formula, space group, system, theory, remark, result
gas-phase dissociative ionization e⁻ + Si(vinyl)Cl2 → SiCl2⁺ + C2H3 + 2 e⁻, -, -, B2GP-PLYP-D3(BJ)//ωB97X-D3(BJ), not checked against measurements, thermochemical reaction threshold ΔE(0 K) 11.93 eV
a-InGaZnO (In:Ga:Zn = 10:1:1), -, "O atom (neighbours Zn at 1.98 Å (which has 4 O), Zn at 1.99 Å (5 O), In at 2.13 Å (5 O), In at 2.14 Å (5 O)), melt-quench model no. 4, without defects, 1 eV smearing, energy calibration from the experimental ZnO peak position", r²SCAN with half a core hole, such values missed their lab check; a learned potential made the glass, "O K-edge absorption onset at a cross section of 0.25 Mb 531.43 eV; center of mass of the O K-edge XAS spectrum between 528 and 548 eV 538.93 eV; location of the 1st of 4 maxima in the O K-edge absorption cross-section 534.7 eV; O K-edge photoabsorption peak location (no. 2 of 4) 538.6 eV; E_peak (O K-edge absorption, peak 3 of 4) 540.8 eV; O K-edge NEXAFS peak position (4th of 4) 543.4 eV"
process TiO(g) + e⁻ → Ti(g) + O⁺(g) + 2e⁻, -, -, PBE0-D3(BJ)//ωB97X-D3(BJ), not checked against measurements; a ground state's spin is unsure, thermochemical reaction threshold ΔE(0 K) 20.75 eV
amorphous In-Zn mixed oxide with a molar In-to-Zn ratio of 1:2, -, "Zn atom (bonded to 4 O; 2.35 Å from the defect) at interstitial H (charge +1; as a hydroxyl; nearest metals Zn at 2.3 Å, Zn at 2.4 Å, In at 2.4 Å, Zn at 2.4 Å and In at 2.8 Å)", LAK on r²SCAN geometries, such values missed their lab check; a learned potential made the glass, C_Q(⁶⁷Zn) 24.0 MHz
the gas-phase dissociation BCl(OEt) → B(OEt) + Cl, -, -, ωB97M-V//ωB97X-D3(BJ), not checked against measurements, D_0 3.04 eV
adsorbed SiCl3F on the Si-terminated (011) facet of IrSi (axes chosen so that b < a < c), -, -, optB88-vdW//rev-vdW-DF2, the same calculation in rev-vdW-DF2 missed its lab check, "adsorption energy (negative values indicate binding) -0.53 eV; formation energy with HF(g), SiH4(g), HCl(g) and H2(g) as reference species -4.29 eV"
gas-phase dissociative ionization e⁻ + SiH(OMe)3 → SiH(OMe)2 + OCH3⁺ (rearranged) + 2 e⁻, -, -, r²SCAN-D4//ωB97X-D3(BJ), not checked against measurements, thermochemical reaction threshold ΔE(0 K) 12.30 eV
H-terminated AlN(000-1), -, "reaction H* + H* → H2(g) (recombinative desorption) at two neighbouring top atoms (N-H and N-H), three out of four top-layer atoms carry H, 1.00 nm² simulation cell", HSE06-D3(BJ)//r²SCAN+rVV10, r2SCAN+rVV10 missed its lab check on barriers; a spin crossing wasn't calculated; its electronic state is in doubt; the path was followed in a higher electronic state, "forward reaction barrier, Ea,fwd 5.71 eV; energy barrier of the reverse surface reaction, from adsorbed products 0.61 eV"
Al(Me-amd)(CH3)2 adsorbed on Ru(10-15), -, "Me-amd: N,N'-dimethylacetamidinate", r²SCAN+rVV10//rev-vdW-DF2, "the same calculation in rev-vdW-DF2 missed its lab check; some starts fell apart, so it may be short-lived", "adsorption energy (negative values indicate binding) -3.58 eV; formation energy taking Al(s), CH4(g), NH3(g) and H2(g) as the reference states 1.67 eV"
a-InGaZnO (In:Ga:Zn = 3:2:1), -, "Zn atom (bonded to 5 O; 3.65 Å from the defect) at an O vacancy holding one H (charge +1; as H on metal; the missing O was bonded to 3 In and 1 Ga; nearest metals Ga at 2.1 Å, In at 2.2 Å, In at 2.3 Å, In at 2.6 Å and Zn at 3.6 Å)", r²SCAN, "not checked against measurements; a learned potential made the glass; without the cell's charged background, about 0.2 eV higher per unit of positive charge; with the core hole its sign may differ", "initial-state Zn 1s core-level binding energy shift relative to the Zn average in the defect-free film 0.09 eV; initial-state contribution to the Zn 1s binding energy shift, referenced to the same atom with no defect present 0.04 eV"
amorphous In-Ga mixed oxide with a molar In-to-Ga ratio of 1:5, -, "Ga atom (bonded to 4 O; 3.94 Å from the defect) at interstitial H (charge -1; as H on metal; nearest metals Ga at 1.6 Å, In at 2.5 Å, Ga at 3.0 Å, Ga at 3.2 Å and Ga at 3.5 Å)", r²SCAN, "such values missed their lab check; a learned potential made the glass; usually not the lowest form at this charge; the sign means little, as η is near 1", ⁷¹Ga quadrupolar coupling constant C_Q 14.6 MHz; electric-field-gradient (EFG) asymmetry η 0.93
gas-phase dissociative electron attachment e⁻ + Ni(EtCp) → Ni + EtCp⁻, -, -, ωB97M-V//ωB97X-D3(BJ), not checked against measurements, thermochemical reaction threshold ΔE(0 K) 1.14 eV
MgGa2, #55, r2SCAN-optimized geometry with lattice parameters c < a < b, r²SCAN with spin–orbit coupling + Boltzmann transport with a constant mean free path, the same calculation in r2SCAN missed its lab check; so anisotropic that a polycrystal's value can lie far from the mean, "weak-field ordinary Hall coefficient at 295 K with the magnetic field along the a axis 1.03 ×10⁻¹⁰ m³/C; low-field Hall coefficient R0 for H ∥ b at T = 295 K -1.12 ×10⁻¹⁰ m³/C; 295 K low-field ordinary Hall coefficient (B along c, electrons negative, holes positive) 9.06 ×10⁻¹⁰ m³/C; orientationally averaged weak-field ordinary Hall coefficient at 295 K 2.99 ×10⁻¹⁰ m³/C"
bare non-crystalline InGaZnO4, -, "C atom (bonded to 3 H and C; C-C 1.54 Å) of intact adsorbed GaEt3, surface coverage 0.86 nm⁻²", HSE06 ΔSCF on r²SCAN+rVV10 geometries, "its lab check passed, but had no case like this; one small patch, and a learned potential made the glass; partly dissociated, with a bond stretched by over 18%; at best metastable, as a reacted form is lower", "C 1s BE (vs. E_vac of the adsorbate-free surface, one-point calibration to experiment) 291.02 eV"
zinc blende Zn0.67Mg0.33O with Sr on 8.33% of the cation sites, -, "stress-free, one quasi-random Zn28Mg16Sr4O48 cell", r²SCAN, the same calculation in HSE06 missed its lab check, calculated band-gap energy (counting any defect levels) 2.09 eV
Al(CH2CHCH2)Cl2 on the Al/Ni-terminated (110) surface of NiAl, -, -, detailed balance with unit sticking on r²SCAN+rVV10//rev-vdW-DF2, the same calculation in rev-vdW-DF2 missed its lab check on binding energies, log10 of the desorption rate constant in s⁻¹ at 200 °C -2.8; log10 of the desorption rate constant in s⁻¹ at 300 °C 0.8; log10 of the desorption rate constant in s⁻¹ at 400 °C 3.4